First-principles data

With DFT (r2SCAN), we obtain for interstitial B at the C54-TiSi2(001)/Ti-terminated TiN(111) coincidence interface (one solute atom per 1.38 nm², matched at 7:19 surface cells, rotated by 4.2°, TiN strained by -3.1% and -3.6%, with a the shortest axis and c the longest) (remark: not checked against measurements; an idealized interface, with no sites tried inside the TiN; may not be fully relaxed; the host has moments that may be an artifact; the interface was relaxed in a higher electronic state; the conductor would break within itself first) a free-surface segregation energy from an interstitial site in bulk TiSi2 (negative if bound) (solute on the TiSi2 fracture surface) of -1.12 eV.